First-principles data

1. LiCdBO3 [P-1]: HSE06+D3 net magnetic moment 0.00 μB per atom
2. Mn2Ni2GeSi [Pmc2_1]: r²SCAN net magnetic moment 1.05 μB per atom
3. NdYTe2 [R3m]: r2SCAN+rVV10 (remark: 4f moments left out) net magnetic moment 0.00 μB per atom
4. MgZrZn2 [P4/mmm]: r2SCAN+rVV10 net magnetic moment 0.00 μB per atom
5. BiB15Se16 [Cm]: r2SCAN+D4 net magnetic moment 0.00 μB per atom
6. ordered Ta0.5Nb0.5O2 [I4_1/a]: r²SCAN net magnetic moment 0.00 μB per atom
7. MgCdZn2Te4 [I-42m]: r²SCAN net magnetic moment 0.00 μB per atom
8. pyrite-type PtSb2 [Pa-3]: r2SCAN+rVV10 net magnetic moment 0.00 μB per atom
9. Nd3Si2S8Br [C2/c]: HSE (remark: 4f moments left out) net magnetic moment 0.00 μB per atom
10. Pb2Bi2Te5 [P-3m1]: r2SCAN+rVV10 net magnetic moment 0.00 μB per atom
11. Ca2CdP2 [Cmc2_1]: r2SCAN+rVV10 net magnetic moment 0.00 μB per atom
12. Co2CuGe2 [Pmma]: r²SCAN net magnetic moment 0.18 μB per atom
13. Y4ZrN5 [C2/m]: r²SCAN net magnetic moment 0.00 μB per atom
14. Sr4Cu2O7 [P21/c]: r²SCAN net magnetic moment 0.00 μB per atom
15. kappa-Zr9Mo4O3: r²SCAN net magnetic moment 0.00 μB per atom
16. Sb3Se4 [C2/m]: r2SCAN+rVV10 net magnetic moment 0.00 μB per atom
17. YRhSn2 [Cmcm]: r²SCAN net magnetic moment 0.00 μB per atom
18. Ta3Ru5B2 [P4/mbm]: r²SCAN net magnetic moment 0.00 μB per atom
19. Zr3TiGe4O12 [Pm]: r²SCAN net magnetic moment 0.00 μB per atom
20. LiAlGeS4 [I-4]: r2SCAN+rVV10 net magnetic moment 0.00 μB per atom
21. Ge4Sb2Te7 [R-3m]: r2SCAN+rVV10 net magnetic moment 0.00 μB per atom
22. AgIn12V3O28 [P1]: r²SCAN net magnetic moment 0.00 μB per atom
23. AgNbO3 [Cmcm]: HSE net magnetic moment 0.00 μB per atom
24. ordered CuTe0.25S0.75 [P3m1]: r²SCAN net magnetic moment 0.00 μB per atom
25. CsBaNbSe4 [P2_1/m]: r2SCAN+rVV10 net magnetic moment 0.00 μB per atom
26. double perovskite Pb2MgTeO6 [Fm-3m]: r2SCAN+rVV10 net magnetic moment 0.00 μB per atom
27. Bi7RhSi8O28 [P1]: r²SCAN net magnetic moment 0.00 μB per atom
28. NaCaMnO4 [Cmcm]: r2SCAN+U net magnetic moment 0.00 μB per atom
29. SrCdSb [C2/m]: r2SCAN+rVV10 net magnetic moment 0.00 μB per atom
30. YCu9Sn2 [P4/mbm]: r²SCAN net magnetic moment 0.00 μB per atom
31. MoSi2-type Zr2Pd [I4/mmm]: r2SCAN+rVV10 net magnetic moment 0.00 μB per atom
32. Hf4InN [P2/m]: r²SCAN net magnetic moment 0.00 μB per atom